Calculated properties

With r2SCAN+rVV10, we obtain for a (0 1 0) slab of Y3SiS2 in Immm, no. 71 a surface energy σ of 0.94 J/m^2.
With r²SCAN, we obtain for the (0001) surface of Co2Al2Si in P-3m1 (no spin) a surface energy σ of 2.01 J/m^2.